First-principles data

crystal, space group, case, experiment, method, remark, result
InSiTe3, -, sheet, -, HSE06, -, calculated band gap 1.5 eV
Ba₄SbBiO (100) surface, "I4mm, #107", 5.2 Å film, -, r2SCAN, -, ionization potential 2.3 eV
MgCd₂HgS₄, "Pm, #6", "neutral mercury self-interstitial (Hgᵢ), 32-atom cell, from the pure elements", -, PET-OMAD-S (machine-learned potential), -, formation energy 2.0 eV
In₄Al₄As₅Sb₃, "Cm, #8", "phosphorus-on-arsenic substitution (P_As) (site 3 of 5), 1 in 10", -, r2SCAN, -, substitution energy 0.0 eV
LaRuFeP₂ (100) surface, "I-4m2, #119", 3.9 Å film, -, HISS, -, largest spin moment on one atom 2.491 μB
Pd₄Au, "Immm, #71", "neutral palladium on the gold site (Pd_Au), 35-atom cell, Pd-rich", -, SevenNet-0 (machine-learned potential), -, formation energy 0.0 eV
Ti₂W₃, -, "slab cut parallel to the (0001) plane, about 9 Å thick ({111} on the underlying cubic axes)", -, v2-sregTM, -, work function 3.6 eV
CaTaN2, R-3m, "(10-10) surface, 5.4 Å film", -, rev-vdW-DF2, -, density of states within about 0.2 eV of the Fermi level 0.354 states/eV per atom
Ta₂Ge, "I4/mcm, #140", "tin-on-germanium substitution (Sn_Ge), 25% Sn", -, r2SCAN+D3(BJ)-ATM, -, density of states within about 0.4 eV of the Fermi level 0.569 states/eV per atom
InAl5As6, R3, "neutral As vacancy (site 3 of 4), 24-atom cell", -, r2SCAN, -, largest spin moment on one atom 0.084 μB
Ti₃MoCo₂ (101) surface, "P4/mmm, #123", 11.4 Å film, -, r2SCAN, -, mean distance to the nearest neighbour 2.495 Å; distance between the film's outermost nuclei 10.23 Å; shortest distance between two atoms 2.346 Å
Cs₂Zn₃Cd₅P₂As₄, "Fmm2, #42", -, -, SevenNet-l3i5 (machine-learned potential), doubtful: the cell and its end members may not have kept one structure, energy of mixing from CsZn4PAs2 and CsCd4PAs2 in the P4/mmm structure 20.47 meV/atom
HfPd₂Cu, -, "slab cut parallel to the (100) plane, about 8 Å thick ({110} on the underlying tetragonal axes), with Ni for the outermost Cu", -, vdW-DF3-opt2, -, density of states within about 0.2 eV of the Fermi level 0.768 states/eV per atom
CrOF₃, "P4₁, #76", -, "a = 5.174, c = 8.921 Å", HSE06, -, lattice constant a 5.400 Å; lattice constant c 9.109 Å
LuAlSi, "Cmcm, #63", -, -, r2SCAN, -, density of states within about 0.4 eV of the Fermi level 0.272 states/eV per atom
NbNiSi₂ (100) surface, "P4/nmm, #129", 3.5 Å film, -, HSE06, doubtful, density of states within about 0.2 eV of the Fermi level 0.268 states/eV per atom